Q: What does scalar-relativistic r2SCAN give for the isolated neutral Be–Ta diatomic system (lowest electronic state found, spin-unrestricted)?
A: The expectation value of S² at a separation of 1 Å is 0.78, the expectation value of S² at a separation of 1.1 Å is 0.80, the expectation value of S² at a separation of 1.2 Å is 0.82, the expectation value of S² at a separation of 1.3 Å is 0.84, the expectation value of S² at a separation of 1.4 Å is 0.76 and the expectation value of S² at a separation of 1.5 Å is 0.77.

Q: What does r2SCAN+rVV10 give for EtNH2 adsorbed on bare α-Al2O3(0001) (coverage 0.73 per nm², intact)?
A: The ΔE_ads (negative means binding) is -2.15 eV.

Task: estimate the DFT-r2SCAN result for an unsupported (110) film with a thickness of 1.09 nm, made of cubic Ir (Fm-3m) (8 atomic layers, 300 K, current along [001]) (remark: not checked against measurements; a lower magnetic state may have been missed; magnetic here, unlike the bulk, perhaps spuriously; functionals differ widely on its moments).
Answer: ballistic electrical conductance per unit width with a rigid -0.2 eV shift of the Fermi level 17.2 G₀/nm, ballistic electrical conductance per unit width with a rigid -0.1 eV shift of the Fermi level 16.8 G₀/nm, ballistic electrical conductance per unit width with a rigid +0.1 eV shift of the Fermi level 19.4 G₀/nm and ballistic electrical conductance per unit width with a rigid +0.2 eV shift of the Fermi level 19.6 G₀/nm

Task: estimate the DFT-r2SCAN result for non-polar orthorhombic (Pbcn) HfO2 with Mg on 6.25% of the cation sites and compensating vacancies on 3.12% of the O sites (stress-free, one quasi-random Hf30Mg2O62 cell) (remark: not checked against measurements).
Answer: energy relative to the polar orthorhombic Pca2_1 phase 55.5 meV per formula unit

Task: estimate the TASK result for oxygen vacancy (V_O) close to the interface between amorphous Al2O3 and amorphous InGaZnO4 (2.0 Å into the amorphous Al2O3 from interface 1) (remark: one site in one model; one charge is only metastable; a lower structure may be missing; the same calculation in HSE06 missed its lab check).
Answer: E(+2/+1) − E_V, with E_V of amorphous InGaZnO4 2.71 eV

Q: What does DFT-r2SCAN give for Ru at the Σ3 symmetric tilt boundary with (111) boundary plane and [1-10] tilt axis in fcc Rh (one solute atom per 0.75 nm²) (remark: only its sign was checked against measurements; the host has moments that may be an artifact)?
A: The ΔW_sep per solute atom (Rice-Wang), as-cleaved solute site, negative for embrittlement is 0.32 eV and the W_sep(segregated) − W_sep(clean), as-cleaved solute position is 0.07 J/m².

Q: What does r2SCAN on r2SCAN+rVV10 geometries give for a surface O atom (bonded to H and Ti, and to Hf of the adsorbate; donating an H bond to O; 0.1 Å below the adsorbate-free surface's top heavy atom) beside the adsorbed product of the step O-H* + HfCl4 → O-HfCl3* + HCl on (001)-oriented anatase TiO2 after surface hydroxylation (4.7 × 10¹⁴ terminal OH groups/cm²) (coverage 0.78 per nm²) (remark: the real surface's full reconstruction is left out; the product may have lower forms)?
A: The net Bader charge of the oxygen atom in the ground state is -1.31 e and the Q_Bader of O (final state, incl. core-hole charge) is -0.86 e.

Task: estimate the harmonic transition-state theory on rev-vdW-DF2 result for formation of cyclo[C(CHC)CH(O)CHCCHCH]* and H* from cyclo[C(CHC)CH(O)CHCHCHCH]* on the Ru(10-11) facet (remark: this method missed its lab check on barriers).
Answer: log10 of the forward rate constant in s⁻¹ at 200 °C 7.7, log10 of the forward rate constant in s⁻¹ at 300 °C 8.6, log10 of the forward rate constant in s⁻¹ at 400 °C 9.3 and log10 of the reverse reaction rate per site in s⁻¹ at unit coverages and 300 °C 7.1

Q: What does HSE06 on r2SCAN geometries give for an O atom (neighbours Zn at 1.82 Å (which has 3 O), Zn at 1.96 Å (4 O), Zn at 1.99 Å (5 O); 2.85 Å from the defect) with the most spin in its sphere at an O vacancy (charge +1; the missing O was bonded to 1 In and 4 Zn; nearest metals Zn at 2.0 Å, Zn at 2.0 Å, Zn at 2.0 Å, In at 2.5 Å and Zn at 2.7 Å) in amorphous In-Zn oxide (In:Zn = 1:5) (remark: a learned potential made the glass; it may ionize in a larger cell; this form is never the stable one in HSE06)?
A: The s-projected atomic spin population (PAW sphere) is 0.006 electrons and the p-projected spin density integrated over the atomic PAW sphere is 0.088 electrons.

Q: What does DFT-r2SCAN give for the point defect Rh_Ga in GaAs (remark: the spin is unsure)?
A: The unpaired-electron count n_unp at a net charge of +1 is 1, the unpaired-electron count n_unp at a net charge of 0 is 0.0, the unpaired-electron count n_unp at a net charge of -1 is 1, the local magnetic moment on the Rh atom in charge state +1, within its PAW sphere is 0.44 μ_B and the local magnetic moment on the Rh atom in charge state -1, within its PAW sphere is 0.49 μ_B.

Q: What does rev-vdW-DF2//r2SCAN+rVV10 give for the etch step NF3(g) → F (on 2 Cu) + NF2 (on 3 Cu) (NF3 breaking its N-F bond) on bare copper (100) facet (1.01 nm² cell) (remark: not checked against measurements)?
A: The adsorption energy before reaction (negative if bound) is -0.11 eV and the reaction energy from the separated reactants to the product is -2.05 eV.

Q: What does LAK on r2SCAN geometries give for a Zn atom (bonded to 4 O; 2.84 Å from the defect) at an O vacancy (charge 0; the missing O was bonded to 1 Ga and 3 Zn; nearest metals Zn at 1.5 Å, Ga at 1.6 Å, Zn at 2.2 Å, Zn at 2.6 Å and Zn at 2.8 Å) in a-InGaZnO (In:Ga:Zn = 1:1:4) (remark: such values missed their lab check; a learned potential made the glass; includes a lasting rearrangement of the glass)?
A: The ⁶⁷Zn quadrupolar coupling constant C_Q is 54.4 MHz.

Q: What does DFT-PBEsol give for an ordered substitutional alloy with Sc occupying 1/2 of the Ga sites in GaN (P6_3mc) (wurtzite structure, neutral GaScN2 cell of symmetry P3m1, Sc fills whole (0001) planes)?
A: The mean a-axis lattice parameter in terms of the host cell is 3.359 Å and the average lattice parameter c referred to the host unit cell is 5.226 Å.

Q: What does ωB97M-V/SMD//B3LYP-D4 give for the Si-Si oxidation step for Si in HCl/H2O2/H2O solution (cluster model: Si(OH)3-SiH3) (3 further explicit waters, etchant at 1 mol/L, its parts already together, multistep oxidation) (remark: this method missed its lab check)?
A: The electronic complexation energy (reactant complex minus separated reactants) is -46.6 kJ/mol, the electronic energy of the first transition state (Si-O bond formation) relative to the separated reactants is 6.3 kJ/mol, the electronic energy of formation of the first intermediate (adduct) from the isolated reactants is 2.4 kJ/mol, the electronic energy of the hydrogen-transfer transition state (TS2) referenced to the infinitely separated reactants is 3.2 kJ/mol, the electronic energy of the addition intermediate Int2 relative to the separated-reactant asymptote is -5.6 kJ/mol and the electronic energy of the third transition state relative to the separated reactants (Si-O forms, Si-Si breaks, O-O breaks and H transfer) is 34.5 kJ/mol.

Q: What does DFT-HSE06 give for the point defect K_Y in cubic Y2O3 (on the 8a site with 6 O neighbours at a mean 2.28 Å, with the pure elements as reservoirs) (remark: a hybrid suits this metal reservoir poorly; not checked against measurements)?
A: The midgap formation energy is 7.06 eV, the favored charge state for the Fermi level at the gap center is -2 e, the charge-state +1 formation energy (E_F at the VB maximum) is 9.74 eV, the charge-state -1 formation energy (E_F at the VB maximum) is 11.60 eV and the charge-state -2 formation energy (E_F at the VB maximum) is 12.71 eV.

Task: estimate the r2SCAN ΔSCF on r2SCAN+rVV10 geometries result for a C atom (in CHF2; bonded to H and 2 F, and to C of the surface) of reacted CF2 (turned into CHF2 (with H from the slab, on C)) on am-SiO2 with a surface concentration of 4.1 Si-CH3 moieties per nm² (coverage 0.69 per nm²) (remark: its lab check passed, but had no case like this; one small patch, and a learned potential made the glass; other products may be lower).
Answer: C 1s binding energy (referenced to the vacuum level of the adsorbate-free surface, calibrated to one measured line) 294.59 eV

Q: What does DFT-HSE06 give for a Si dangling bond (backed by two O and one Si) with added F near the interface of SiO2 on Si(110) (1.4 Å into the amorphous SiO2 from interface 1) (remark: one site in one model; the site was built around H, so may be tight; a lower structure may be missing; not checked against measurements)?
A: The energy of passivation with F2 molecules as the source or sink of atoms (E_F midway between the Si VBM and CBM, negative if exothermic) is -5.70 eV and the defect passivation energy with HF as the reactant and 1/2 H2 as the byproduct (Fermi energy at the center of the silicon bandgap, negative if exothermic) is -2.80 eV.

Task: estimate the r2SCAN+rVV10 on rescaled rev-vdW-DF2 geometries result for Al(111) with subsurface interstitial B (2.0 B atoms/nm², most stable site up to 2.15 Å deep) (remark: the same calculation in rev-vdW-DF2 missed its lab check on pure metals; reference state: a whole plane shifted sideways, so it may depend on the slab's size).
Answer: ΔE vs. B(ads) -0.37 eV

Task: estimate the r2SCAN with semicore states result for an O atom (bonded to 2 Ga and 1 Zn at 1.86 to 1.98 Å) in amorphous Ga-Zn oxide (Ga:Zn = 2:1) (defect-free, quenched sample 1) (remark: such values missed their lab check; a learned potential made the glass).
Answer: oxygen-17 quadrupolar coupling C_Q 3.69 MHz

Q: What does DFT-r2SCAN give for an O atom (neighbours Ga at 1.83 Å (which has 4 O), Zn at 1.90 Å (3 O), Zn at 2.01 Å (4 O); 2.82 Å from the defect) at an O vacancy (charge 0; the missing O was bonded to 1 Ga and 3 Zn; nearest metals Zn at 1.5 Å, Ga at 1.7 Å, Zn at 2.0 Å, Zn at 3.1 Å and Zn at 3.2 Å) in amorphous Ga-Zn oxide (Ga:Zn = 1:2) (remark: such values missed their lab check; a learned potential made the glass)?
A: The oxygen-17 quadrupolar coupling C_Q is 4.15 MHz and the quadrupolar asymmetry parameter η_Q is 0.08.

Task: estimate the DFT (LDA) result for rock-salt AlN co-doped with 16.7 at.% Zn and 8.33 at.% Ta (cation basis) (stress-free, one quasi-random Al36Zn8Ta4N48 cell) (remark: the same calculation in r2SCAN+rVV10 missed its lab check).
Answer: relative energy (wurtzite phase = 0) 243.1 meV per formula unit

Task: estimate the ωB97M-V/SMD//B3LYP-D4 with 12 explicit outer waters and a learned potential's vibrations result for the aqueous conversion of [SnF(OH)(H2O)2] (seesaw, singlet) to [SnF(OH)(H2O)] (trigonal pyramidal, singlet) (balanced by liquid water) (remark: not checked against measurements; unsure by about 10 kJ/mol).
Answer: ΔG° at 25 °C 4.0 kJ/mol

Q: What does r2SCAN+rVV10 give for the reaction Si-C + HF → Si-F + H-C of one molecule with one Si-C bond in amorphous SiBCN with 8% H (modelled as Si28B24N54C8H10) (at one 1.96 Å bond picked as typical, with the attacked Si bonded to 3 N and 1 C, and the leaving C to 1 B and 3 Si at angles of 80°, 108° and 134° to the bond) (remark: this method missed its lab check on reaction energies; the glass is a bond-switching model; other bonds change too; this glass's gap and easiest reactions may be those of defects; the molecule splits at another bond first)?
A: The change in Gibbs free energy on reaction at 1 bar per gaseous species and 25 °C is -0.04 eV, the change in Gibbs free energy on reaction at 1 bar per gaseous species and 400 °C is 0.59 eV and the change in Gibbs free energy on reaction at 1 bar per gaseous species and 900 °C is 1.42 eV.

Task: estimate the DFT (LDA) result for antipolar orthorhombic (Pbca) ZrO2 with Ca on 3.12% of the cation sites and compensating vacancies on 1.56% of the O sites (clamped to the polar phase's (111) plane at -3% biaxial strain, in its own lowest orientation, one quasi-random Zr31CaO63 cell) (remark: not checked against measurements).
Answer: total energy difference with respect to the Pca2_1 ferroelectric film -20.7 meV per formula unit